The reaction Ru(EtCp)2 → Ru(EtCp)* + EtCp* (Ru(EtCp)2 = bis(ethylcyclopentadienyl)ruthenium) on clean Mo(110) surface (1.12 nm² cell) was studied in RPBE//r²SCAN+rVV10 (remark: not checked against measurements), where its reaction energy (from the separated reactants to the adsorbed products, with the surface annealed) equals -1.56 eV.
The reaction Ru(tmm)(CO)3 → Ru(tmm)(CO)2* + CO* (Ru(tmm)(CO)3 = tricarbonyl(trimethylenemethane)ruthenium) at a full inhibitor layer of acetylacetone (enol) (bound by Hacac → C5H7O2* + ½ H2; 2.4 per nm²) on clean Pt(111) surface (1.67 nm² cell) was studied in rev-vdW-DF2//r²SCAN+rVV10 (remark: not checked against measurements), where its reaction energy (from the separated reactants to the adsorbed products) equals -0.44 eV.
Within r²SCAN+rVV10//rev-vdW-DF2, the reaction CCHC* → CHC* + C* on Si-terminated HfSi(210) (axes b < c < a) (remark: not checked against measurements; the surface itself rearranges) is found to have a reaction energy (each species adsorbed separately) of 1.14 eV.
the reaction CH3C(O)2CHC(CH)O* + O* → CH3C(O)2CHC(C)O* + OH* on Ru(10-11) was studied in r²SCAN+rVV10//rev-vdW-DF2 (remark: not checked against measurements), where its reaction energy (each species adsorbed separately) equals -0.04 eV.
Within RPBE//r²SCAN+rVV10, the ligand transfer O* + CCl4 → O-CCl3* + Cl*, which hands Cl to a top In atom (originally bonded to 5 O) on clean bixbyite In2O3(111) (1.78 nm² cell) (remark: not checked against measurements; the ligand ends on another atom) is found to have a reaction energy (from the separated reactants to the product) of -1.42 eV.
The reaction Si-H* + SiH4 → Si-SiH3* + H2 on Si(100)-(2×1) with two H per dimer, one on each dimer atom (1.18 nm² cell) was studied in r²SCAN+rVV10 (remark: not checked against measurements), where its reaction energy (from the separated reactants to the adsorbed products) equals -0.19 eV, its reaction energy (from the separated reactants to the separated products) equals -0.17 eV and its desorption energy of the gaseous product equals 0.02 eV.
The reaction SiPh(OMe)3 → C9H13O3Si* + H* (by C-H scission, with the H going to the surface's N; SiPh(OMe)3 = trimethoxy(phenyl)silane) on bare TiN(100) (1.16 nm² cell) was studied in RPBE//r²SCAN+rVV10 (remark: not checked against measurements), where its reaction energy (from the separated reactants to the adsorbed products) equals 1.72 eV.
Within optB88-vdW//rev-vdW-DF2, the reaction Hacac* → acac* + H* on Ir(211) (Hacac: acetylacetone (enol), acac: acetylacetonate) (remark: not checked against measurements) is found to have a reaction energy (each species adsorbed separately) of -0.58 eV.
Within RPBE//r²SCAN+rVV10, the reaction Zn (adatom) + Ga (top layer) → Zn (top layer) + Ga (adatom) (an adatom's exchange into the top layer) on bare GaN(10-10) (1.32 nm² cell) (remark: not checked against measurements) is found to have a reaction energy of -0.15 eV.
The reaction SiHCl(g) → SiHCl* (addition to dangling bonds; the Si atom bridges the two sites) at two bonded surface atoms (bare Si and bare C) on 4H-SiC(11-20), otherwise H-terminated (1.07 nm² cell) was studied in rev-vdW-DF2//r²SCAN+rVV10 (remark: not checked against measurements), where its reaction energy (from the separated reactants to the product) equals -2.63 eV.
The reaction Si-C + H2 → Si-H + H-C of one molecule with one Si-C bond in SiBCN glass (H atomic fraction 8%, model stoichiometry Si28B24N54C8H10) (at one 1.9 Å bond picked as typical, with the attacked Si bonded to 3 N and 1 C, and the leaving C to 2 B and 2 Si at angles of 99°, 107° and 119° to the bond) was studied in r²SCAN+rVV10 (remark: this method missed its lab check on reaction energies; the glass is a bond-switching model; this glass's gap and easiest reactions may be those of defects), where its reaction energy (from the free gas and the empty glass, negative if favourable) equals 0.66 eV.
the surface step WCl2* + H* → WCl* + HCl* on the (110) face of tungsten was studied in RPBE//rev-vdW-DF2 (remark: this method puts whole depositions too far uphill), where its reaction energy (each species adsorbed separately) equals 2.08 eV.
The reaction Si-N + H2O → Si-OH + H-N of one molecule with one Si-N bond in hydrogenated a-SiCN containing 21 atom % H (Si46N32C26H28 supercell) (at one 1.81 Å bond picked as typical, with the attacked Si bonded to 3 N and 1 C, and the leaving N to 3 Si at angles of 113° and 121° to the bond) was studied in r²SCAN+rVV10 (remark: this method missed its lab check on reaction energies; the glass is a bond-switching model; other bonds change too; this glass's gap and easiest reactions may be those of defects), where its reaction energy (from the free gas and the empty glass, negative if favourable) equals 0.98 eV.
The reaction [C2H3O2]* + Mo(C6H6)2 → [C2H3O2]Mo(C6H6)* + C6H6 at a full inhibitor layer of acetic acid (bound by AcOH + OH* → C2H3O2* + H2O; 5.4 per nm²), less one molecule per cell, on amorphous Al2O3 with 7.2 OH per nm² (1.11 nm² cell) was studied in rev-vdW-DF2//r²SCAN+rVV10 (remark: not checked against measurements; a structure isn't fully relaxed; one patch of a glass that a learned potential made; the reference layer relaxed to a lower form; the slab has a lower form), where its reaction energy (from the separated reactants to the separated products) equals 1.08 eV.
Within rev-vdW-DF2 on r²SCAN+rVV10 geometries, the reaction Si-O + HCl → Si-Cl + H-O of one molecule with one Si-O bond in amorphous carbon-doped silicon oxide (SiCOH) with a methyl/Si molar ratio of one third (represented by Si30C10O55H30) (lowest found in a search over such bonds) (remark: the same calculation in r2SCAN+rVV10 missed its lab check on reaction energies; the glass is a bond-switching model) is found to have a reaction energy (from the free gas and the empty glass, negative if favourable) of -0.35 eV.
The etch step XeF2(g) → F (on 1 Ir) + XeF (near the surface, with no covalent bond to it) (XeF2 breaking its Xe-F bond) on unpassivated IrO2(110) surface (1.20 nm² cell) was studied in rev-vdW-DF2//r²SCAN+rVV10 (remark: not checked against measurements; its electronic state is in doubt), where its reaction energy (from the separated reactants to the product) equals -2.61 eV.